Simulation summary

[DFT-PBEsol] Co-Pt-Ni compound CoPt₄Ni (space group #123) (remark: without LO-TO splitting): top optical phonon = 252 cm⁻¹
[DFT (r2SCAN)] Rh4NiZn (space group C2/m): energy of formation = -0.07 eV per atom
[LC-ωPBE+SOC] 1T-titanium disulfide, Pt on the Ti site, 1 in 9: theoretical widest gap near the Fermi level = 4.996 eV, theoretical gap between filled and empty levels = 4.996 eV [measured: undoped TiS2 (P-3m1): band gap 0.2 eV (approximate, degenerate semiconductor)]
[DFT-PBEsol] TaMo (space group C2/m), (100) surface, 7.9 Å film (remark: doubtful): density of states within about 0.2 eV of the Fermi level = 0.773 states/eV per atom
[r2SCAN+SOC] Ca-Pt-Al compound CaPtAl (space group #57), (010) surface, 3.8 Å film (remark: doubtful): work function = 3.34 eV
[hybrid DFT (HSE06)] MnAl₆Si₂ (manganese aluminum silicide) (space group #189), (101̄0) surface, 11.8 Å film (remark: doubtful: it includes the strain energy of another functional's geometry): surface energy = 0.95 J/m²
[GW (G0W0 from r2SCAN)] Ba₂GeNAs(010) (space group #11), 6.3 Å film: theoretical smallest direct gap = 1.538 eV
[MACE-MPA-0 (machine-learned potential)] NaCl-type uranium arsenide, neutral vacant U site, 32-atom cell, As-rich: defect formation energy = 0.95 eV
[DFT (r2SCAN)] Sc3Pt2Sn3 (space group P31m): density of states within about 0.4 eV of the Fermi level = 0.427 states/eV per atom
[DFT (r2SCAN)] Ti₃TaGa₂C₂ (titanium tantalum gallium carbide) (space group #156), (112̄0) surface, 7.6 Å film: mean distance to the nearest neighbour = 2.220 Å, distance between the film's outermost nuclei = 6.132 Å, shortest distance between two atoms = 2.006 Å
[DFT-PBEsol] AlB₂N₃, O on the N site in a sheet, 16.7% O (remark: doubtful): ionization potential = 3.88 eV
[DFT (r2SCAN)] NiHfP₂ (nickel hafnium phosphide) (space group #129) (remark: doubtful: the average over energy may be far from the value at the Fermi level itself, and can even change the other way): density of states within about 0.4 eV of the Fermi level = 0.477 states/eV per atom
[vdW-DF-cx] sodium lanthanum titanate (space group #146), neutral Ti-on-La antisite, 40-atom cell: net spin moment of the cell = 1 μB, largest spin moment on one atom = 0.552 μB
[r2SCAN+rVV10] HfW₂RuO₈ (hafnium tungsten ruthenium oxide) (space group #35), (010) surface, 6.9 Å film: theoretical band gap = 0.00 eV
[HSEsol+SOC] Mg6YSc3Co4 (space group Cm): density of states within about 0.4 eV of the Fermi level = 0.397 states/eV per atom
[DFT (r2SCAN)] SrRh₄Si₃ (strontium rhodium silicide) (space group #123), neutral native Si interstitial, 32-atom cell: density of states within about 0.4 eV of the Fermi level = 0.320 states/eV per atom
[MVS] ordered Mg₀.₈Zn₀.₂Ag, thin (110)-oriented layer, about 9 Å thick, with In for the outermost Mg: work function = 4.42 eV
[SevenNet-0 (machine-learned potential)] Mg-Sc-Hf compound MgSc₂Hf (space group #123): bulk modulus = 59 GPa
[vdW-DF-C09] Ca-Hf-Ir compound CaHfIr (space group #129), (100) surface, 11.2 Å film: theoretical band gap = 0.00 eV
[DFT (r2SCAN)] HfWSi (space group Pnma): lattice constant a = 6.902 Å, lattice constant b = 3.504 Å, lattice constant c = 8.155 Å
[HISS+SOC] Sr₂Ti₂O₅ (strontium titanium oxide) (space group #123): density of states within about 0.4 eV of the Fermi level = 0.155 states/eV per atom
[rVV10] PdPS (space group Pbcn), sheet, 2 layers: theoretical band gap = 0.97 eV [measured: bulk PdPS (Pbcn): band gap 1.4 eV (single crystal, 300 to 450 K, thermal gap, twice the activation energy, resistivity vs temperature)]
[vdW-DF2] Co-Pt-Ni-Al compound Co₂PtNi₂Al₅ (space group #123): density of states within about 0.2 eV of the Fermi level = 0.455 states/eV per atom
[GAM] Mg-Pd-Ga compound Mg₂PdGa₃ (space group #194), (101̄0) surface, 9.0 Å film: density of states within about 0.2 eV of the Fermi level = 0.358 states/eV per atom
[DFT-PBEsol] iron monosilicide, thin (110)-oriented layer, about 14 Å thick, with Ru for the outermost Fe: work function = 4.96 eV
[r2SCAN+SOC] In₅S₇ (indium sulfide) (space group #12), (110) surface, 10.8 Å film: theoretical band gap = 0.00 eV
[DFT-PBEsol] Li₂MgSi (lithium magnesium silicide) (space group #216), Pb on the Li site (next to 4 Li and 4 Si), 1 in 32 (remark: doubtful): net spin moment of the cell = 0.162 μB, largest spin moment on one atom = 0.012 μB
[DFT (r2SCAN)] MgGa (space group P-6m2), In substituting for Ga, 1 in 18 (remark: doubtful): density of states within about 0.4 eV of the Fermi level = 0.319 states/eV per atom
[DFT-PBEsol] Ca-Mg-In compound Ca₂MgIn₆ (space group #164), (112̄0) surface, 9.6 Å film: density of states within about 0.2 eV of the Fermi level = 0.588 states/eV per atom
[r2SCAN+rVV10+SOC] c-zirconium(IV) nitride, Mg on the Zr site, 1 in 12: theoretical widest gap near the Fermi level = 1.284 eV, theoretical gap between filled and empty levels = 0.000 eV [measured: undoped Zr3N4 (cubic (c-Zr3N4), I-43d): band gap 1.6 eV]
[OFR2] HfTaS₂Se₂ (space group #8): density of states within about 0.2 eV of the Fermi level = 0.364 states/eV per atom
[PET-OMat-S (machine-learned potential)] Sc₂Ga₃AlN₆ (scandium gallium aluminum nitride) (space group #65): shear modulus (Hill average) = 133.4 GPa, Young's modulus (Hill average) = 326.6 GPa, Poisson's ratio (Hill average) = 0.225, longitudinal speed of sound in a polycrystal = 8.252 km/s, transverse speed of sound in a polycrystal = 4.918 km/s, elastic Debye temperature = 745.1 K